At the r2SCAN molecular dynamics level, the recoil ejection of GeF from the surface of fluorinated rutile GeO2(110), with 5.6 terminal F and 5.6 bridging F per nm² (kick along the outward normal to the group GeF as a whole with ligands that it shared with its neighbours, which has 4 Ge-O, 1 Ge-F and 1 F-Ge bonds to the surface and whose Ge lies 1.96 Å below the highest atom, 1.07 nm² cell at 0 K, one trajectory after a recoil of 18.0 eV, the departing fragment being the kicked atoms with any ligands that hung on them, less any that have broken away) shows a F_max, restoring force on the departing fragment of 8.77 eV/Å and a Δz at F_max for the departing fragment of 0.61 Å.

At the r2SCAN molecular dynamics level, the recoil ejection of HfCl from the surface of hydroxylated monoclinic HfO2(001), with 7.6 bridging OH per nm², then modified (OH replaced by Cl: 5.7 per nm²) (kick along the outward normal to the group HfCl as a whole with ligands that it shared with its neighbours, which has 4 Hf-O, 1 Hf-Cl and 1 Cl-Hf bonds to the surface and whose Hf lies 2.52 Å below the highest atom, 1.06 nm² cell at 0 K, one trajectory after a recoil of 13.77 eV, the departing fragment being the kicked atoms with any ligands that hung on them, less any that have broken away) (remark: may be off, as the trajectory didn't conserve energy well) shows a F_max, restoring force on the departing fragment of 6.37 eV/Å and a Δz at F_max for the departing fragment of 0.79 Å.